Calculated properties

[harmonic transition-state theory on RPBE//rev-vdW-DF2] loss of one H atom from adsorbed Si2H6 to the Cu(111) surface, leaving SiH3SiH2* and H* (remark: an adsorbate has partly split; it probably has a faster way to split): log10 of the rate constant of the forward reaction in s⁻¹ at 200 °C = 12.3, log10 of the rate constant of the forward reaction in s⁻¹ at 300 °C = 12.5, log10 of the rate constant of the forward reaction in s⁻¹ at 400 °C = 12.7
[r2SCAN with a full core hole] glassy InGaZnO4, O atom (neighbours Ga at 1.82 Å (which has 4 O), Zn at 2.04 Å (5 O), In at 2.10 Å (5 O)), undefected host, quenched structure no. 5, broadening width 1 eV, energies corrected to reproduce the experimental peak in ZnO (remark: not checked against measurements; a learned potential made the glass): σ_peak (O K-edge absorption, 1st of 4 peaks) = 0.94 Mb, O K-edge XANES peak height (absolute cross section, 2nd of 4 peaks) = 0.93 Mb, oxygen K-edge X-ray absorption cross section at peak 3 of 4 = 0.89 Mb, O K-edge XAS peak cross-section (peak 4 of 4) = 0.43 Mb
[rev-vdW-DF2] the reaction Ir(CH2CHCH2)* → Ir(CH2CCH2)* + H* on Ir(111) (remark: this method puts whole depositions too far uphill): reaction energy with each species adsorbed separately = 0.36 eV
[B2GP-PLYP-D3(BJ)//ωB97X-D3(BJ)] gas-phase dissociative ionization e⁻ + MoMe → Mo⁺ + CH3 + 2 e⁻ (remark: not checked against measurements): Eth (thermochemical, 0 K) = 9.07 eV